Simulation summary

Calculations on the Σ75 (7-51)[11-2] symmetric tilt grain boundary in diamond-cubic Si with r2SCAN yield a shortest Si-Si distance of 2.31 angstrom.